{"formula": "TlPb2BiO4", "sg": "Cmm2, orthorhombic", "xc": "r²SCAN+rVV10", "theoretical density [g/cm^3]": 9.31, "energy above the convex hull of competing phases [meV/atom]": 12, "E_coh per atom [eV atom⁻¹]": 3.99}
{"formula": "Fe2Pd3CuAl6", "sg": "P4/mmm, tetragonal", "xc": "r²SCAN", "theoretical density [g/cm^3]": 6.86, "energy above the convex hull of competing phases [meV/atom]": 23, "E_coh per atom [eV atom⁻¹]": 4.49, "density of states at the Fermi energy [per eV per atom]": 0.26}
{"formula": "Cu2Au4O3", "sg": "R-3m, rhombohedral", "xc": "r²SCAN", "theoretical density [g/cm^3]": 13.51, "energy above the convex hull of competing phases [meV/atom]": 89, "E_coh per atom [eV atom⁻¹]": 3.63, "density of states at the Fermi energy [per eV per atom]": 0.41}
{"formula": "W19MoSi4", "sg": "P4mm, tetragonal", "xc": "r²SCAN", "theoretical density [g/cm^3]": 16.77, "energy above the convex hull of competing phases [meV/atom]": 10, "E_coh per atom [eV atom⁻¹]": 7.41, "density of states at the Fermi energy [per eV per atom]": 0.32}
{"formula": "Cs7(CN)Br6", "sg": "Cm", "xc": "r²SCAN", "theoretical density [g/cm^3]": 4.24, "energy above the convex hull of competing phases [meV/atom]": 19, "E_coh per atom [eV atom⁻¹]": 3.37}
{"formula": "Pb2Mo2O(P2O7)2", "sg": "P-1, triclinic", "xc": "r²SCAN+U", "theoretical density [g/cm^3]": 4.40, "energy above the convex hull of competing phases [meV/atom]": 170}
{"formula": "Ta2TcO7", "sg": "I-4m2, tetragonal", "xc": "r²SCAN", "theoretical density [g/cm^3]": 7.09, "energy above the convex hull of competing phases [meV/atom]": 68, "E_coh per atom [eV atom⁻¹]": 6.80}
{"formula": "LaHfSbO5", "sg": "P21/c, monoclinic", "xc": "r²SCAN+rVV10", "theoretical density [g/cm^3]": 7.81, "energy above the convex hull of competing phases [meV/atom]": 75, "E_coh per atom [eV atom⁻¹]": 6.57}
{"formula": "Sc11Ag15Ge21", "sg": "Pmm2, orthorhombic", "case": "non-spin-polarized", "xc": "r²SCAN", "theoretical density [g/cm^3]": 6.65, "E_coh per atom [eV atom⁻¹]": 3.95, "density of states at the Fermi energy [per eV per atom]": 0.239}
{"formula": "Fe3MoO6", "sg": "Ia-3, cubic", "xc": "r²SCAN+U", "theoretical density [g/cm^3]": 5.27}
{"formula": "InCrBr7", "sg": "P-1, triclinic", "xc": "r²SCAN+U+rVV10", "theoretical density [g/cm^3]": 4.17, "energy above the convex hull of competing phases [meV/atom]": 36}
{"formula": "CuCo2Se3", "sg": "P21/m, monoclinic", "xc": "r²SCAN+rVV10", "theoretical density [g/cm^3]": 7.05, "energy above the convex hull of competing phases [meV/atom]": 95, "E_coh per atom [eV atom⁻¹]": 3.93, "density of states at the Fermi energy [per eV per atom]": 0.36}